Simulation summary

Task: estimate the RPBE//rev-vdW-DF2 result for C2 on Ru(0001) with 13.8 preadsorbed O atoms per nm² (1.02 nm² cell) (remark: the same calculation in rev-vdW-DF2 missed its lab check on clean surfaces).
Answer: formation energy referenced to gas-phase CH₄ and H₂ 7.60 eV and change in E_ads with respect to the pristine surface (positive = less strongly bound) 4.00 eV

Task: estimate the r2SCAN result for an O atom (neighbours Ga at 1.83 Å (which has 3 O), In at 2.12 Å (5 O), In at 2.14 Å (6 O); 2.92 Å from the defect) at an O vacancy holding one H (charge 0; as H on metal; the missing O was bonded to 2 Ga and 1 Zn; nearest metals Zn at 1.7 Å, Ga at 1.7 Å, Ga at 2.7 Å, Ga at 3.6 Å and In at 3.8 Å) in reduced-density amorphous InGaZnO₄ (ρ = 4.75 g cm⁻³) (remark: a learned potential made the glass; it may ionize in a larger cell; this form is never the stable one in HSE06).
Answer: integrated s spin density within the atom's PAW sphere 0.007 electrons and l = 1 projected spin population in the atom's PAW augmentation sphere 0.038 electrons

Q: What does DLPNO-CCSD(T)/CBS//B3LYP-D4 plus ωB97M-V/SMD solvation give for HF + GeHF₂(GeH₃) → GeF₃(GeH₃) + H₂ (in water) (undissociated molecules at 1 mol/L in pure water, no explicit solvent) (remark: checked against only a few measurements; the continuum hydrates HF too weakly)?
A: The free-energy change ΔG from reactants to products at 25 °C is -41.8 kJ mol⁻¹.

Q: What does r2SCAN give for Ti at the Σ9 (221)[1-10] symmetric tilt grain boundary in fcc Cu (most stable site, one solute atom per 0.77 nm²)?
A: The nearest Cu neighbor distance of the Ti solute is 2.41 Å, the Bader partial charge of the Ti impurity atom is 1.42 e, the Hirshfeld magnetic moment of the Ti solute is 0.00 Bohr magnetons and the Voronoi polyhedral volume of the Ti solute atom is 13.5 Å³.

Task: estimate the r2SCAN on HSE06 geometries result for a pair made of a Fe interstitial defect and a substitutional Zn atom (Feᵢ–Zn_Si) in Si (charge -1, spin 3/2, about C3v symmetry, nucleus: Si with 4 Si at 2.34 to 2.36 Å, 4.8 Å from the atom with the most spin, mean of 3 alike) (remark: the isotropic part lacks core polarization).
Answer: ²⁹Si isotropic hyperfine coupling constant 1.58 MHz and silicon-29 dipolar hyperfine coupling constant (A∥ − A_iso)/2 -0.77 MHz

Q: What does HSE06 on r2SCAN geometries give for an O atom (neighbours Zn at 2.01 Å (which has 4 O), In at 2.08 Å (5 O), In at 2.09 Å (5 O); 2.56 Å from the defect) at an O vacancy holding one H (charge +1; as H on metal; the missing O was bonded to 1 In and 2 Ga; nearest metals Ga at 1.8 Å, In at 2.0 Å, Ga at 2.7 Å, Zn at 3.2 Å and In at 3.3 Å) in amorphous InGaZnO_x (In/Ga/Zn molar ratio 2/1/1) (remark: such values missed their lab check; a learned potential made the glass)?
A: The ¹⁷O quadrupole coupling constant (C_Q) is 3.84 MHz and the EFG tensor asymmetry is 0.69.

Q: What does r2SCAN+rVV10 give for an antipolar Pbca ZrO₂ (011) slab in vacuum (7 cation layers) (indexed on a 10.1 × 5.3 × 5.1 Å cell, bare) (remark: the same calculation in HSE06 missed its lab check; the k-mesh can miss a band edge)?
A: The average bulk-referenced IP of the two surfaces is 6.87 eV.

Q: What does a mean-field microkinetic model on RPBE//rev-vdW-DF2 (worse than guessing on published processes) give for thermal ALD of CoAl on Al/Co-terminated CoAl(110) from Co2(CO)8, then Al(CH3)3 (doses: 10 Pa for 2 s then 100 Pa for 10 s, with 5 s purges) (remark: this model missed its lab check; growth from the precursor alone may be false; the model has no sink for the precursor's carbon, so any that stays limits growth; no growth of CoAl, with solid C favoured; that may be false, as this functional puts deposition too far uphill)?
A: The net GPC (Al, 300 °C) is 0.00 atoms/nm², the net GPC (Co, 300 °C) is 0.00 atoms/nm², the net GPC (Al, 400 °C) is 0.00 atoms/nm² and the net GPC (Co, 400 °C) is 0.00 atoms/nm².

Task: estimate the harmonic transition-state theory on optB88-vdW//rev-vdW-DF2 result for C₂H₅* → CH₃CH* + H* on the Si-terminated tetragonal WSi₂(112) surface (remark: the same calculation in rev-vdW-DF2 missed its lab check on barriers; the barrier may be too low, as DFT didn't follow the whole path).
Answer: log10 of the forward rate constant in s⁻¹ at 200 °C -3.3, log10 of the forward rate constant in s⁻¹ at 300 °C -0.6 and log10 of the forward rate constant in s⁻¹ at 400 °C 1.4

Task: estimate the ωB97M-V//ωB97X-D3(BJ) result for gaseous Mo(NCMe) (name: (acetonitrile)molybdenum) (remark: a ground state's spin is unsure; spin-contaminated).
Answer: energy of the relaxed anion relative to the anion at the neutral geometry 0.01 eV

Task: estimate the PBE0-D3(BJ) result for the gas-phase reaction MgCl(hmds) → MgCl + hmds (hmds: bis(trimethylsilyl)amido) (remark: not checked against measurements).
Answer: BDE_298 379.1 kJ mol⁻¹ and reaction entropy at 298 K and 1 bar 166 J/(mol K)

Q: What does ωB97M-V//r2SCAN+rVV10 give for the reaction N-H* + N-SiH2I* → (N)2SiH2* + HI (later ligand exchange; following N-H* + SiH2I2 → N-SiH2I* + HI; the grafted Si is bonded to one NH of the surface) on β-Si3N4(0001) with 6.0 NH2 and 6.0 NH per nm² (1.50 nm² cell) (remark: not checked against measurements)?
A: The ΔE_rxn (separated products) is 0.95 eV, the reaction energy to the adsorbed products, before desorption is -0.02 eV and the product desorption energy is 0.97 eV.

Q: What does HSE06 give for B replacing Si (BSi) in 4H-SiC [P6₃mc] (4H polytype, charge 0, spin 1/2, on the hexagonal site of Si, about Cs symmetry, nucleus: C with 4 Si at 1.89 Å, 2.96 Å from the atom with the most spin, mean of 2 alike)?
A: The ¹³C isotropic hyperfine parameter a_iso is 12.7 MHz, the ¹³C anisotropic hyperfine parameter b (A∥ = a + 2b) is 5.42 MHz, the ∫(ρ↑ − ρ↓) dV over the atom's Voronoi cell is 0.048 electrons, the PAW-sphere s spin population of the atom is 0.003 electrons and the local p-channel spin population (PAW-sphere projection) is 0.029 electrons.

Task: estimate the r2SCAN+rVV10 result for the reaction O-H* + Ru(EtCp)(dmpd) → O-Ru(EtCp)* + Hdmpd (first ligand exchange; dmpd = 2,4-dimethylpentadienyl) on monoclinic HfO₂(-111) with hydroxyl coverages of 2.3 OH/nm² (terminal) and 2.3 OH/nm² (bridging) (1.31 nm² cell) (remark: not checked against measurements).
Answer: adsorption energy before reaction (negative if bound) -1.11 eV, reaction energy after desorption of the gaseous product, relative to the separated reactants 1.23 eV, ΔE_rxn from the separated reactants to the separated products, at the most favourable site found 0.11 eV, energy change from separated reactants to products still adsorbed on the surface -0.55 eV and product desorption energy 1.78 eV

Task: estimate the r2SCAN+SOC + Boltzmann transport with a constant mean free path result for SrSnP [P4/nmm] (r2SCAN structure) (remark: the same calculation in r2SCAN missed its lab check; without dispersion, so weakly bound layers or chains may lie too far apart; so anisotropic that a polycrystal's value can lie far from the mean).
Answer: low-field ordinary Hall constant at 295 K for a field applied along the a direction (positive if hole-like) 2.13 ×10⁻¹⁰ m³/C, ordinary part of the weak-field Hall coefficient at 295 K for H//c (RH < 0 if electron-like) -2.78 ×10⁻¹⁰ m³/C and 295 K ordinary Hall coeff. (low field, avg. over directions, − for electrons, + for holes) 0.492 ×10⁻¹⁰ m³/C

Q: What does LDA give for the rutile modification of TiO₂ ((101) film at +3% biaxial strain, space group P1, the ideal rutile cell's axes, single domain at 0 K and fixed strain) (remark: the same calculation in r2SCAN+rVV10 missed its lab check; seems to include a switch that may be irreversible; r2SCAN+rVV10 missed a lab check of how strain shifts anatase's soft mode; undoped rutile TiO2 comes out much too soft)?
A: The field-induced polarization perpendicular to the film at 1 MV/cm, for the softer field polarity is 30.65 μC cm⁻² and the out-of-plane energy storage density at 1 MV/cm (softer polarity) is 10.42 J/cm³.

Task: estimate the ωB97M-V//ωB97X-D3(BJ) result for gaseous Ni(CO)3(OH2) (name: aquatricarbonylnickel) (remark: not checked against measurements).
Answer: electron affinity (vertical) 0.10 eV, AEA to a weakly bound anionic complex of fragments 1.08 eV and vertical electron detachment energy of the weakly bound anionic fragment complex 1.40 eV

Task: estimate the r2SCAN+rVV10//rev-vdW-DF2 result for the elementary step CHC* → CH* + C* on NiSi₂(111) with Si termination (remark: the same calculation in rev-vdW-DF2 missed its lab check; the surface itself rearranges).
Answer: activation energy from the adsorbed reactant 2.52 eV

Task: estimate the rev-vdW-DF2 result for an ordered monolayer of the aminosilane C15H35NSi (O-H* + R-SiMe2(NMe2) → O-SiMe2R* + HNMe2, R = undecyl) on hydroxyl-terminated α-Al₂O₃(0001) (bridging OH, 15.3 nm⁻²) (3.41 molecules per nm², 2 per cell) (remark: this kind of calculation missed its lab check).
Answer: z_max(molecules) − z_max(uncoated surface), excluding H atoms 11.2 Å

Task: estimate the PBE0-D3(BJ)//ωB97X-D3(BJ) result for the gas-phase electron-impact dissociative ionization GaF(OH)₂ + e⁻ → OH⁺ + GaF(OH) + 2e⁻ (remark: not checked against measurements).
Answer: thermochemical threshold Eth(0 K) 17.08 eV

Q: What does r2SCAN give for an O atom (bonded to 3 In and 1 Ga; 2.71 Å from the defect) at interstitial H (charge -1; as H on metal; nearest metals In at 1.9 Å, In at 2.3 Å, In at 2.7 Å, In at 3.2 Å and Ga at 3.4 Å) in indium gallium oxide (amorphous, 1 In per 1 Ga) (remark: such values missed their lab check; a learned potential made the glass; usually not the lowest form at this charge)?
A: The ¹⁷O quadrupole coupling constant (C_Q) is -2.20 MHz and the EFG tensor asymmetry is 0.09.

Task: estimate the r2SCAN result for a Zn atom (bonded to 4 O; to 5 O without the defect; 2.18 Å from the defect) at an O vacancy holding one H (charge -1; as H on metal; the missing O was bonded to 1 In, 1 Ga and 2 Zn; nearest metals In at 1.7 Å, In at 2.1 Å, Zn at 2.2 Å, Ga at 2.7 Å and Zn at 3.2 Å) in amorphous InGaZnO_x (In/Ga/Zn molar ratio 1/1/2) (remark: such values missed their lab check; a learned potential made the glass; metals trap two of the electrons, and in HSE06 such forms are almost never as stable as charge +1; includes a lasting rearrangement of the glass).
Answer: C_Q (e²qQ/h) of ⁶⁷Zn 42.6 MHz and EFG tensor asymmetry 0.15

Q: What does LDA give for wurtzite AlN alloyed with Zn and Hf at 16.7% and 16.7% of the cation sites, respectively ((0001) film at 0% biaxial strain, one quasi-random Al32Zn8Hf8N48 cell) (remark: the same calculation in r2SCAN+rVV10 missed its lab check)?
A: The piezoelectric coupling coefficient kt^2 is 14.9 %.

Q: What does r2SCAN give for 4H-SiC (P63mc) with Al on 2.78% of the C sites (1.3×10²¹ cm⁻³) (periodic array of neutral dopants, site beside 4 Si (quasi-cubic), at the undoped r2SCAN lattice, site symmetry 3m, no spin-orbit coupling) (remark: not checked against measurements; another form is close in energy, and other methods may prefer it)?
A: The shift due to doping of the lowest-energy majority-spin level arising from the splitting of the valence band maximum (VBM) is -0.174 eV, the share of the majority-spin VBM spectral weight carried by the lowest split level is 78 %, the dopant-induced shift ΔE of the second-lowest sublevel of the majority-spin valence-band edge is 1.340 eV and the spectral weight of the 2nd-lowest sublevel of the split VB edge for majority spin is 15 %.